Calculated properties

HSE06+D3 predicts that C10H8N2S2 (P21/c) (at 0.5 gigapascals) has a longest S–neighbour distance in the first coordination sphere of 1.737 angstrom and a relative change in volume ΔV/V0 of -4.333 %.
r²SCAN gives Mg4SSe2Te (C222) (uniaxial strain ε = +0.8% along [001]) a longest S–neighbour distance in the first coordination sphere of 2.476 angstrom and a mean ε_trans of -0.322 %.
HSE06 gives Cd3Hg2S5 (Imm2) (biaxial ε∥ = -0.75%, (001) plane) a longest S–neighbour distance in the first coordination sphere of 2.563 angstrom and an out-of-plane strain normal to (001) of 1.074 %.
HSE06 gives CdHg3Mg4S2Se6 (Cm) (+1% uniaxial strain along [010]) a longest S–neighbour distance in the first coordination sphere of 2.594 angstrom and a mean ε_trans of -0.353 %.
HSE06 predicts that wurtzite-stannite Cu2CdGeS4 (Pmn21) has a longest S–neighbour distance in the first coordination sphere of 2.561 angstrom.
HSE06+D3 gives C8H9NOS (P-1) a longest S–neighbour distance in the first coordination sphere of 1.666 angstrom.
HSE06+D3 predicts that C4Br4S3 (P-1) (at 2 gigapascals) has a longest S–neighbour distance in the first coordination sphere of 1.722 angstrom and a relative change in volume ΔV/V0 of -16.29 %.
rVV10 gives C17H22O5S (P1) (at 1.5 gigapascals) a longest S–neighbour distance in the first coordination sphere of 1.847 angstrom and a relative change in volume ΔV/V0 of -7.596 %.